First-principles data

Formula, System, Functional, Remark, Core-level Ni 2p3/2 binding-energy shift (relative to the substrate's own line) [eV]
clean NiSi(010) surface (indexed in Pnma with b as the shortest axis), "surface Ni atom (bonded to H and 3 Si, and to Si of the adsorbate; 0.2 Å above the adsorbate-free surface's top heavy atom) beside intact adsorbed SiH2, coverage 0.89 × 10¹⁴ cm⁻²", RPBE ΔSCF on r2SCAN+rVV10 geometries, "its lab check passed, but had no case like this; the thin slab distorts; the surface is metastable, as it has a lower form; at best metastable, as a reacted form is lower; a bond of the surface opens", -0.86